First-principles data

1. ScVBr6 (P-31m): DFT (PBE) net spin moment 0.25 Bohr magnetons per atom